DFT results

Crystal & Symmetry & Case & Theory & Remark & Result \\
\hline
hexagonal pentaniobium trisilicide & - & platinum incorporated on the silicon sublattice, 1 out of 12 & OFR2 & doubtful: it includes the strain energy of another functional's geometry & substitution energy 0.5 eV \\
triclinic Zr$_4$N$_3$ & P$\bar{1}$ & molybdenum incorporated on the zirconium sublattice (5-fold site), 1 out of 16 & HISS & - & density of states within about 0.4 eV of the Fermi level 0.337 states/eV per atom \\
tetragonal GaPtCoTi (1 0 0) surface & I$\bar{4}$m2 & 9.6 Å thick film & PBEsol & - & surface energy 2.4 J/m² \\
TeOF2 & Pca21 & N substituting for O, 12.5% N & HSE06+D3(BJ) & - & theoretical gap between filled and empty levels 2.387 eV; net spin moment of the cell 1 μB; largest spin moment on one atom 0.724 μB \\
YSc2WHf3N8 & C2/m & - & r2SCAN & - & density 9.084 g/cm³; mean distance to the nearest neighbour 2.177 Å; lattice constant a 11.05 Å; lattice constant b 6.319 Å; lattice constant c 6.452 Å; β of the conventional cell 124.9 ° \\
IrPt8 & I4/mmm & (110) surface, 17.6 Å film & HISS & doubtful: it includes the strain energy of another functional's geometry & surface energy 2.0 J/m² \\
monoclinic Mo$_2$STe$_3$ & C2/m & - & PET-OMAD-S (machine-learned potential) & doubtful: it includes the strain energy of another functional's geometry & energy of formation -0.4 eV per atom \\
ZnTaTiC & - & film with its surfaces parallel to the (11$\bar{2}$0) planes, thickness: approx. 9 Å, indexing: ordered cell & r2SCAN & - & density of states within about 0.2 eV of the Fermi level 0.539 states/eV per atom \\
rhombohedral In$_2$Cu$_9$Ti & R$\bar{3}$m & lead incorporated on the indium sublattice, 1 out of 8 & HSE06 & doubtful & substitution energy 0.7 eV \\
rhombohedral TeO$_3$ (tellurium(VI) oxide) & R$\bar{3}$c & (10$\bar{1}$0) face, 7.2 Å thick film & r2SCAN & - & surface energy 1.5 J/m² \\
orthorhombic GaNb$_4$Te$_6$Se$_2$ & Imm2 & neutral vacancy on the niobium sublattice (next to 3 Nb, 1 Se and 5 Te), 26-atom supercell, referenced to the pure elements & r2SCAN & - & defect formation energy 2.8 eV \\
cubic Nb$_3$TiCN$_3$ & Pm$\bar{3}$m & neutral niobium on the titanium site, 32 atoms/cell & r2SCAN & - & mean outward shift of the defect site's first shell of neighbours 0.057 Å; largest shift of a host atom 0.057 Å \\